First-principles data

Within HSE06, intermetallic PtAu5(010) (No. 65) (6.0 Å slab) (remark: doubtful: it includes the strain energy of another functional's geometry) is found to have a specific surface energy of 1.04 J/m2.
Zn substituting for In (site 2 of 4) in AuInSn (Cm) (1 in 12) was studied in HSE06, where its ΔE_sub equals 0.19 eV.